Na₂MoOCl₅ (space group I4mm) | DFT (PBEsol) | hole effective mass (harmonic mean over directions): 1.814 mₑ | largest local magnetic moment (spin contribution): 0.824 μ_B
Sn₉Si₇ (space group P3m1), under biaxial strain of -1.5% in the (0001) plane | DFT (PBEsol) | density of states within about 0.4 eV of the Fermi energy: 0.201 states/eV per atom | E(ε) − E(0): 4.452 meV per atom | avg. in-plane stress (+ = tension): -1.744 GPa
titanium monosilicide (space group Cmmm), under uniaxial strain of +0.5% in the [001] direction | MACE-MPA-0 (machine-learned potential) (remark: without LO-TO splitting) | ω_max(Γ): 372 cm^-1
In₂GaBP₄ (space group I4̄2m) | DFT (r2SCAN) | theoretical energy band gap: 1.09 eV
PbSnTeSe (space group Pmm2), under uniaxial strain of -0.5% in the [100] direction | vdW-DF | theoretical direct gap E_g,dir: 0.168 eV
InSc₄N₅ (space group I4/m), under biaxial strain of +0.75% in the (001) plane | PET-OMat-S (machine-learned potential) | volume per atom: 11.9 Å^3/atom
Mg3Sc2O6 (space group R3m) | DFT (r2SCAN) | bulk elastic modulus: 144 GPa
Ti₆Ga₂O (space group Fm3̄m) | DFT-LDA (remark: doubtful: the gap is so narrow that the bands may be crossed or inverted) | theoretical direct gap E_g,dir: 0.140 eV
SeTe (space group C2/m), biaxially strained by +2% in the (001) plane, cell otherwise fixed | MN12-SX | density of states within about 0.2 eV of the Fermi energy: 0.238 states/eV per atom | Fermi velocity averaged over the Fermi surface: 8.598 10⁵ m/s
Fe₂Mn₃Pt (space group P3̄m1), under biaxial strain of -3.6% in the (0001) plane | revTPSS | density of states within about 0.2 eV of the Fermi energy: 0.701 states/eV per atom | near-E_F spin polarization: 75.02 % | largest local magnetic moment (spin contribution): 2.717 μ_B
SrRhPdO₆ (space group P312) | vdW-DF-cx | density of states within about 0.2 eV of the Fermi energy: 1.230 states/eV per atom | largest local magnetic moment (spin contribution): 0.000 μ_B
ScIr₂Co (space group P4/mmm) | vdW-DF2 | volume per atom: 15.6 Å^3/atom
In₅GaSb₅As (space group P3m1), under biaxial strain of +0.75% in the (0001) plane | HSE12 | theoretical direct gap E_g,dir: 0.164 eV
Ta₂Mo₅ (space group C2/m) | EAM (force field) | bulk elastic modulus: 241 GPa
Sn2In2Te5 (space group P-3m1), P-3m1 order with 29% unlike pairs | DFT-LDA | density of states within about 0.4 eV of the Fermi energy: 0.339 states/eV per atom
Ti3WCu3 (space group R3m) | BEEF-vdW | density of states within about 0.2 eV of the Fermi energy: 0.960 states/eV per atom
Mo2Sn2C (space group P63/mmc) | BEEF-vdW | theoretical energy band gap: 0.00 eV
Ru₆CuRhAl₁₆ (space group C2/m), under biaxial strain of +3% in the (001) plane | DFT (PBEsol) | density of states within about 0.4 eV of the Fermi energy: 0.292 states/eV per atom | E(ε) − E(0): 17.56 meV per atom | avg. in-plane stress (+ = tension): 6.528 GPa
CdZn₇S₈ (space group P3m1) | hybrid DFT (HSE06) | volume per atom: 20.6 Å^3/atom
K₂TaNbO₆ (space group Cm) | DFT (PBEsol) | electron band mass: 0.50 mₑ
GaAl₃N₂P₂ (space group P3m1), under biaxial strain of +1.5% in the (112̄0) plane | DFT (r2SCAN) | lattice constant a: 3.532 Å | unit-cell parameter c: 11.71 Å | crystal density: 3.199 g cm⁻³ | mean nearest-neighbour (NN) spacing: 2.074 Å | smallest first-neighbour distance of aluminum: 1.908 Å | longest center-to-vertex distance in the Al coordination polyhedron: 2.376 Å
HfNbN (space group P4/nmm) | DFT (r2SCAN) | formation energy: -1.24 eV atom⁻¹
Ba₃SrFe₂Se₉ (space group P3m1), at 1.5 GPa | PBEsol+DMFT (remark: not the ground state) | theoretical energy band gap: 0.00 eV
CsIBr (space group Cm), Cm-ordered, unlike-pair fraction 25% | HISS (remark: doubtful: it includes the strain energy of another functional's geometry) | energy relative to the Cm ordering with 100% unlike pairs: 23.04 meV per atom